compound & case & theory & remark & thermodynamic transition level ε(+4/+2) relative to the valence band maximum of amorphous HfO₂ [eV] \\
\hline
single oxygen vacancy with 2 extra H near the amorphous HfO₂/amorphous SiO₂ heterointerface (model 2) & 1.0 Å from interface 1 on the amorphous HfO₂ side & HISS & one site in one model; the passivant doesn't stay bonded at the defect; a nearby site is lower; a lower state of another sort isn't counted; the same calculation in HSE06 missed its lab check & 3.28 \\